DFT results

WC gives orthorhombic Cd2Pt2SiGe (Pmc2_1) (remark: doubtful: it includes the strain energy of another functional's geometry) an excess enthalpy over a mechanical mixture of Pnma CdPtSi and Pnma CdPtGe of 0.127 meV atom⁻¹.